Calculated properties

Q: What does SevenNet-0 (machine-learned potential) give for Mg2Zn3S4Te (R3m)?
A: The formation energy is -0.89 eV atom⁻¹.